formula; symmetry; case; method; formation energy per atom [eV per atom]; experiment
VCl4; P21/c; -; r2SCAN+U; -1.23; -
tetragonal FeRh2O6; #136; -; DFT (r2SCAN); -1.08; -
orthorhombic Ta3IrB6; #25; -; DFT (PBE); -0.60; -
K2CoPdF6; P4/m; -; r2SCAN+U; -2.41; -
tetragonal PdS (palladium sulfide); #123; -; r2SCAN+rVV10; -0.10; PdS (P42/m): formation enthalpy = -75 kJ/mol
Ca5Fe3O12; P-1; -; r2SCAN+U; -2.27; -
matlockite-type strontium chlorofluoride; -; -; DFT (r2SCAN); -3.61; -
tetragonal RbF2; #139; -; hybrid DFT (HSE06); -1.81; -
orthorhombic Cs2SrICl3; #62; -; r2SCAN+rVV10; -2.41; -
cubic MgPd2In; #225; -; DFT (PBE); -0.66; -
K2Ga3; I4/mmm; -; r2SCAN+rVV10; -0.23; -
SrNi3O6; C2/m; -; r2SCAN+U; -1.42; -
Cu2PdBr4; P4/mcc; -; r2SCAN+rVV10; -0.34; -
Rb2CaPbBr6; C2/m; -; r2SCAN+rVV10; -1.83; -
monoclinic SrMg2Al2N4; #8; -; hybrid DFT (HSE06); -1.11; -
Na3NpO4; Fmmm; -; DFT (r2SCAN); -2.54; -
rhombohedral HfZrO2S2; #166; -; r2SCAN+rVV10; -2.78; -
cubic CaTiF6 (calcium hexafluorotitanate); #225; -; r2SCAN+U; -3.89; -
cubic Ba3MgS4; #217; -; DFT (PBE); -1.79; -
rhombohedral Y3UO6; #148; -; r2SCAN+U; -3.66; -
orthorhombic BaSrI3; #36; -; r2SCAN+rVV10; -1.81; -
orthorhombic KAgFeTe2; #67; -; DFT (r2SCAN); -0.53; -
Cs2Co2O5; Cmce; -; r2SCAN+U; -1.20; -
tetragonal La2CdO2Se2; #137; -; DFT (r2SCAN); -2.66; -
RbAu2NbTe4; P2; no spin; hybrid DFT (HSE06); -0.44; -
LaAc3Fe4O12; P4/nbm; -; r2SCAN+U; -2.84; -
orthorhombic ordered Cs0.75Na0.25Pb; #63; -; DFT (PBE); -0.26; -
In6RuO12; R-3; -; DFT (r2SCAN); -1.61; -
cubic Ca2PtTl; #225; -; DFT (r2SCAN); -0.63; -
tetragonal RbZrF5; #123; -; hybrid DFT (HSE06); -3.67; -
tetragonal BeNiCl; #129; -; r2SCAN+rVV10; -0.30; -
triclinic (H3O)HSO4 (hydronium bisulfate); #1; -; r2SCANh; -1.18; -